First-principles data

Crystal, Symmetry, Case, Functional, Result
LaZn2GaAl, -, "thin (100)-oriented layer, thickness ≈ 10 Å, indexed as {100} in the underlying tetragonal cell", HSE06, electronic density of states near the Fermi level (within about 0.2 eV) 0.465 states/eV per atom
orthorhombic HMnOCl, Cmc21, "Fe-on-Mn substitution, 1 out of 8", r²SCAN, a-axis length 3.480 Å; b-axis length 6.010 Å; c-axis lattice parameter 10.30 Å; ⟨d⟩ from the doped site to its 3 NNs 2.134 Å; change in average atomic volume -0.589 %